Computed values

1. monoclinic HgAl₂Se₄ (C2), Al-site Sn (SnAl) (site 2 of 2), under +3% of biaxial strain in the (110) plane, 10% Sn: PBEsol a 8.037 Å, b-axis length 11.11 Å, c-axis lattice parameter 5.794 Å, mean dopant-site bond length (CN = 4) 2.706 Å, change in average atomic volume 0.850 %
2. tetragonal AlP (aluminum phosphide) (I-4m2), Al-site Pb (PbAl), under -0.8% of biaxial strain in the (001) plane, 6.25% Pb: PBE a 3.866 Å, c-axis lattice parameter 5.642 Å, mean dopant-site bond length (CN = 4) 2.682 Å, change in average atomic volume 1.764 %
3. monoclinic Ga₃AsP₂ (Cc): r2SCAN a 6.761 Å, b-axis length 11.71 Å, c-axis lattice parameter 6.760 Å, calculated density 4.553 g/cm3, ⟨d_NN⟩ 2.373 Å, interaxial angle β in the conventional cell 109.5 deg
4. trigonal WSiC₂ (P3m1): PBEsol a 3.089 Å, c-axis lattice parameter 5.590 Å
5. tetragonal Hf₂GeSiO₈ (I-4), Si-site Sb (SbSi), 1 in 5: PBE a 4.880 Å, c-axis lattice parameter 10.64 Å, mean dopant-site bond length (CN = 4) 1.998 Å, change in average atomic volume 2.367 %
6. Ti2AlC MAX phase (P63/mmc): r2SCAN a 3.057 Å, c-axis lattice parameter 13.71 Å [expt.: a = 3.058, c = 13.649 Å (polycrystal)]
7. rhombohedral NbSTe (R3m): PBE+D3(BJ) a 3.457 Å, c-axis lattice parameter 19.02 Å, calculated density 6.391 g/cm3, ⟨d_NN⟩ 2.572 Å, average spacing between neighboring layers 6.340 Å
8. GaAl4P5 (Cm): PBE a 6.738 Å, b-axis length 3.900 Å, c-axis lattice parameter 16.03 Å, calculated density 2.647 g/cm3, ⟨d_NN⟩ 2.382 Å, average nearest-neighbor distance around Ga (CN = 4) 2.387 Å